Calculated properties

At the r2SCAN+D3(BJ) level, 4Ha-TaSe2 (-1% biaxial strain in the (0001) plane) shows a lowest optical phonon frequency at Γ (imaginary shown as negative) of 14.67 cm⁻¹. At the DFT (PBEsol) level, ScZrCoZn (P4mm) shows a lowest optical phonon frequency at Γ (imaginary shown as negative) of 124.5 cm⁻¹. According to PET-OMAD-S (machine-learned potential), Sc4AgAl3 (Pmmm) has a lowest optical phonon frequency at Γ (imaginary shown as negative) of 21.82 cm⁻¹. At the PET-OMat-S (machine-learned potential) level, KTiF2Cl2 (P4/mmm) shows a lowest optical phonon frequency at Γ (imaginary shown as negative) of 76.83 cm⁻¹. At the DFT (PBEsol) level, TaAu (Pmma) shows a lowest optical phonon frequency at Γ (imaginary shown as negative) of 57.15 cm⁻¹. According to HSE06 hybrid DFT, PdAuIn2 (P-3m1) has a lowest optical phonon frequency at Γ (imaginary shown as negative) of 87.79 cm⁻¹. According to DFT (PBEsol), TiRu2RhAl2 (P4mm) has a lowest optical phonon frequency at Γ (imaginary shown as negative) of 118.9 cm⁻¹, a phonon resistivity ρph perpendicular to c at T = 300 K of 9.076 micro-ohm cm, a ρph(300 K) along c of 7.020 micro-ohm cm, a λ of 0.164 and a mean free path of electrons at 300 K of 18.05 nm. At the r2SCAN meta-GGA level, LaCoO3 (Imma) shows a lowest optical phonon frequency at Γ (imaginary shown as negative) of 55.16 cm⁻¹. At the HSE03 level, Mn2CrSn (F-43m) shows a lowest optical phonon frequency at Γ (imaginary shown as negative) of 133.5 cm⁻¹. According to HSE06 hybrid DFT, TiTaNb (I4mm) has a lowest optical phonon frequency at Γ (imaginary shown as negative) of 151.5 cm⁻¹. According to r2SCAN meta-GGA, NaZnAsO4 (I-4) (-1% uniaxial strain along [100]) has a lowest optical phonon frequency at Γ (imaginary shown as negative) of 115.4 cm⁻¹, a relative permittivity εr (electronic contribution, averaged over directions) of 2.746 and an isotropically averaged refractive index n(λ → ∞) of 1.657. According to DFT (PBEsol), Ca2Si3 (C2/m) has a lowest optical phonon frequency at Γ (imaginary shown as negative) of -93.75 cm⁻¹. At the DFT (PBEsol) level, Ca3AlGa2Si2NbO14 (C2) (-0.5% uniaxial strain along [100]) shows a lowest optical phonon frequency at Γ (imaginary shown as negative) of 51.46 cm⁻¹, a relative permittivity εr (electronic contribution, averaged over directions) of 3.569 and an isotropically averaged refractive index n(λ → ∞) of 1.889. At the PET-MAD-S 1.6 (machine-learned potential) level, Ag2Cu (P4/nmm) shows a lowest optical phonon frequency at Γ (imaginary shown as negative) of 62.92 cm⁻¹. At the HSE06+D3 level, GaOF (R3m) (at 6 GPa) shows a lowest optical phonon frequency at Γ (imaginary shown as negative) of 213.0 cm⁻¹. According to HISS, NbGeP (P4/nmm) has a lowest optical phonon frequency at Γ (imaginary shown as negative) of 117.2 cm⁻¹. At the DFT (PBEsol) level, wolframite-type NiMoO4 (-1% biaxial strain in the (001) plane) (remark: not the ground state) shows a lowest optical phonon frequency at Γ (imaginary shown as negative) of 113.7 cm⁻¹. According to r2SCAN meta-GGA, Sr2Ru4Si2AsP (Amm2) (-1% uniaxial strain along [010]) has a lowest optical phonon frequency at Γ (imaginary shown as negative) of 115.2 cm⁻¹. At the DFT (PBEsol) level, CdO (R3m) shows a lowest optical phonon frequency at Γ (imaginary shown as negative) of 41.59 cm⁻¹, a mean phonon thermal conductivity κph at a temperature of 300 K of 11.34 W/m-K, a lattice thermal conductivity perpendicular to the c axis at 300 K of 11.29 W/m-K, a c-axis component of the lattice thermal conductivity tensor at 300 K of 11.42 W/m-K and an orientation-averaged phonon thermal conductivity at 300 K for isotopically pure material of 11.76 W/m-K. At the r2SCAN meta-GGA level, B2 AuMg (Pm-3m) (+0.75% biaxial strain in the (001) plane) shows a lowest optical phonon frequency at Γ (imaginary shown as negative) of 196.8 cm⁻¹. At the r2SCAN meta-GGA level, CsSbCl6 (R-3) (+2.4% biaxial strain in the (0001) plane) shows a lowest optical phonon frequency at Γ (imaginary shown as negative) of 32.42 cm⁻¹, a relative permittivity εr (electronic contribution, averaged over directions) of 2.775, an isotropically averaged refractive index n(λ → ∞) of 1.666 and a birefringence Δn (ne − no) of 0.035. According to r2SCAN meta-GGA, In2BiSbSe4 (P2/m) (+1.6% biaxial strain in the (001) plane, other dimensions held) has a lowest optical phonon frequency at Γ (imaginary shown as negative) of -62.36 cm⁻¹. According to r2SCAN meta-GGA, TiSiO4 (Cmmm) (+1.5% shear strain between [010] and [001]) has a lowest optical phonon frequency at Γ (imaginary shown as negative) of 154.3 cm⁻¹, a mean phonon thermal conductivity κph at a temperature of 300 K of 28.44 W/m-K and an orientation-averaged phonon thermal conductivity at 300 K for isotopically pure material of 28.69 W/m-K. At the r2SCAN meta-GGA level, LaGaSi (I41md) shows a lowest optical phonon frequency at Γ (imaginary shown as negative) of 60.98 cm⁻¹.